DFT results

Ca7F48LiMg16 in P1 / DFT-r2SCAN / E: 82 GPa
AsCa4HfS23Sc7Zr4 in P1 / r2SCAN+rVV10 / E: 82 GPa
Al2Y in P6/mmm / DFT-r2SCAN / E: 152 GPa
ordered Hf14.5Ti0.5O16N9 in Cm / DFT-r2SCAN / E: 211 GPa